DFT results

YSn (Pnma); r2SCAN; electrons per atom (filled shells, Y 4d) 2.1; band centre from the Fermi level (filled shells, Y 4d) -1.87 eV; electrons per atom (filled shells, Sn 5s) 1.3; band centre from the Fermi level (filled shells, Sn 5s) -7.76 eV; electrons per atom (filled shells, Sn 5p) 3.0; band centre from the Fermi level (filled shells, Sn 5p) -2.57 eV